First-principles data

According to DFT (r2SCAN), the V(Hf)^× defect in rhombohedral SnHfS2 [R-3m] (pure-element reservoirs, 36-atom supercell) (remark: doubtful: it includes the strain energy of another functional's geometry) has a ΔE_f of 3.26 eV. According to hybrid DFT (HSE06), a neutral H interstitial in PtAgCu3 [I4mm] (25-atom cell, from the pure elements) (remark: doubtful: it includes the strain energy of another functional's geometry) has a ΔE_f of 0.19 eV. At the MACE-MPA-0 (machine-learned potential) level, the V(Cu)^× defect in orthorhombic CuPd2La2 [Immm] (pure-element reservoirs, 40-atom supercell) shows a ΔE_f of 0.99 eV. At the DFT-PBEsol level, the Bi(Pt)^× defect (11-fold site) in tetragonal Pt5SiBi [P4/mmm] (pure-element reservoirs, 28-atom supercell) shows a ΔE_f of 2.10 eV. According to MACE-MPA-0+D3(BJ) (machine-learned potential), a neutral O interstitial in NaScBi2O6 [R3] (30-atom cell, from the pure elements) has a ΔE_f of 0.75 eV. At the DFT-PBEsol level, a neutral O interstitial in Pb6S2SeTe3 [C2] (36-atom cell, from the pure elements) shows a ΔE_f of 0.28 eV. According to DFT-PBEsol, the V(Ge)^× defect in orthorhombic Ni3Pd2GeSi3 [Amm2] (pure-element reservoirs, 36-atom supercell) has a ΔE_f of -0.18 eV. At the hybrid DFT (HSE06) level, the V(N)^× defect (site 2 of 3) in monoclinic In8N3P2As3 [Pm] (pure-element reservoirs, 32-atom supercell) (remark: doubtful: it includes the strain energy of another functional's geometry) shows a ΔE_f of 0.11 eV. According to MS0, the V(Se)^× defect (next to 3 Ba and 3 Ca) in hexagonal ordered Ba0.25Ca0.75Se [P63/mmc] (pure-element reservoirs, 48-atom supercell) (remark: doubtful: it includes the strain energy of another functional's geometry) has a ΔE_f of 4.72 eV. At the r2SCAN+D3(BJ) level, the Nb(Mo)^× defect (site 1 of 6) in orthorhombic Mo14NbTi [Cmmm] (pure-element reservoirs, 32-atom supercell) shows a ΔE_f of -0.27 eV. According to MACE-MPA-0+D3(BJ) (machine-learned potential), the Li(i)^× defect in trigonal PtAgRbF6 [P312] (pure-element reservoirs, 27-atom supercell) has a ΔE_f of -3.02 eV. At the SevenNet-l3i5 (machine-learned potential) level, the Tl(Cs)^× defect in cubic MnTlCs2Cl6 [Fm-3m] (pure-element reservoirs, 40-atom supercell) shows a ΔE_f of 2.35 eV. According to r2SCAN+rVV10, the Xe(i)^× defect in hexagonal ordered W0.25Mo0.75Se1.5Te0.5 [P-6m2] (pure-element reservoirs, 36-atom supercell) has a ΔE_f of 3.04 eV. According to DFT (r2SCAN), the V(Se)^× defect in trigonal chromium selenide bromide [P3m1] (pure-element reservoirs, 27-atom supercell) (remark: doubtful: it includes the strain energy of another functional's geometry) has a ΔE_f of 2.67 eV. At the DFT (r2SCAN) level, the Ge(Co)^× defect in rhombohedral Ga3Co3Ge [R-3m] (pure-element reservoirs, 28-atom supercell) shows a ΔE_f of 2.92 eV. At the DFT (LDA) level, the Ge(Ti)^× defect in monoclinic TiGe3O8 [P2/m] (pure-element reservoirs, 48-atom supercell) (remark: doubtful: it includes the strain energy of another functional's geometry) shows a ΔE_f of 4.36 eV. At the DFT (LDA) level, the V(Se)^× defect in tetragonal Pb3S2Se [P4/mmm] (pure-element reservoirs, 24-atom supercell) (remark: doubtful: it includes the strain energy of another functional's geometry) shows a ΔE_f of 2.01 eV. According to PET-OMAD-S (machine-learned potential), the V(Be)^× defect (10-fold site) in tetragonal NbBe12 [I4/mmm] (52-atom supercell, Nb-rich conditions) has a ΔE_f of 1.45 eV. According to DFT (LDA), a neutral Pt-on-S antisite (next to 3 Sn) in Sn3PtS8 [R-3m] (24-atom cell, from the pure elements) (remark: doubtful: it includes the strain energy of another functional's geometry) has a ΔE_f of 1.91 eV. At the MACE-MPA-0 (machine-learned potential) level, the V(Rh)^× defect (next to 1 Al and 11 Rh) in tetragonal AlRh8 [I4/mmm] (27-atom supercell, Rh-rich conditions) shows a ΔE_f of 1.81 eV. At the DFT-PBEsol level, a neutral K vacancy in KCd4As3 [R-3m] (32-atom cell, from the pure elements) shows a ΔE_f of 2.16 eV. At the PET-OMAD-S (machine-learned potential) level, a neutral Ru vacancy in RuIr3 [P4/mmm] (32-atom cell, Ir-rich) shows a ΔE_f of 2.28 eV. At the SCAN+rVV10 level, the V(Ge)^× defect (next to 3 Ca and 6 Mg) in trigonal MgCaGe [P31m] (pure-element reservoirs, 27-atom supercell) (remark: doubtful: it includes the strain energy of another functional's geometry) shows a ΔE_f of 2.81 eV. According to DFT (r2SCAN), the V(Sn)^× defect in monoclinic SnLa4SbSe2 [P2/m] (pure-element reservoirs, 32-atom supercell) has a ΔE_f of 2.69 eV.